Calculated properties

With RPBE, we obtain for trigonal ordered In0.5Ga0.5N (11-20) [P3m1] (8.4 Å film) (remark: doubtful: it includes the strain energy of another functional's geometry) a specific surface energy of 1.1 J m-2.
With r2SCAN meta-GGA, we obtain for Cu-site Bi in infinite-layer CaCuO2 (1 in 8) a ΔE_sub of 1.2 eV.
Calculations on Ga3AlP2As2 [Pm] with optB88-vdW yield a computed band gap Eg of 1.0 eV.
With HSE06@PBE, we obtain for a neutral N vacancy (next to 1 Ge and 2 Si) in tetragonal ordered Ge0.5Si2.5N4 [I-4] (28-atom cell) a computed widest DOS gap near the Fermi level EF of 1.709 eV, a computed HOMO-LUMO gap of 1.021 eV, a total spin moment per cell of 1 μB and a largest atomic spin magnetic moment of 0.168 μB.
With DFT (PBEsol), we obtain for Heusler MnNi2Ge (110) [Fm-3m] (6.1 Å film) an electronic density of states near the Fermi level (within about 0.2 eV) of 0.575 states/eV per atom, a degree of spin polarisation around EF of -8.86 % and a largest atomic spin magnetic moment of 3.583 μB.
With r2SCAN meta-GGA, we obtain for Ga-site Si (site 2 of 3) in monoclinic ordered Ga0.5Al0.5Sb [Pm] (1 in 6) a unit cell dimension a of 7.563 Å, a cell length b of 4.376 Å, a unit-cell parameter c of 10.65 Å, a mean dopant–neighbour distance over the 4 closest atoms of 2.655 Å and a relative variation of the volume per atom of 0.549 %.
Calculations on a neutral Cd vacancy in defect chalcopyrite CdGa2Se4 (35-atom cell) with BLYP (remark: doubtful: the moment doesn't fit the electron count, so bands are partly filled on this k-mesh) yield a total spin moment per cell of 1.23 μB and a largest atomic spin magnetic moment of 0.144 μB.
With DFT (PBEsol), we obtain for orthorhombic Pb3SSe2 (010) [Immm] (9.1 Å film) a specific surface energy of 0.3 J m-2.